Formula	Symmetry	Functional	Remark	Energy relative to the Immm structure [meV/atom]
InBi	F-43m	LDA	doubtful: it includes the strain energy of another functional's geometry	32.46